DFT results

Crystal & Symmetry & Case & Functional & Remark & Result \\
\hline
SrIn & #43 & r²SCAN geometry, c < a < b setting & HSE06 & its Fermi surface is small, so slight doping could change this greatly & ballistic conductance per area (across the (111) plane) 0.0454 ×10¹⁵ S/m² \\
hydrogen interstitial defect in a-In-Ga-O, In/Ga = 1/5 & - & mean across samples & HISS + transition-state theory with r2SCAN prefactors & a learned potential made the glass; the activation energy is too high, to judge by measurements & log10 of the defect's diffusivity in cm²/s (at 100 °C, Fermi level at the conduction band minimum, with trapping at charge -1) -22.3; log10 of the defect's diffusivity in cm²/s (at 200 °C, Fermi level at the conduction band minimum, with trapping at charge -1) -17.8; log10 of the defect's diffusivity in cm²/s (at 300 °C, Fermi level at the conduction band minimum, with trapping at charge -1) -14.8; log10 of the defect's diffusivity in cm²/s (at 400 °C, Fermi level at the conduction band minimum, with trapping at charge -1) -12.8 \\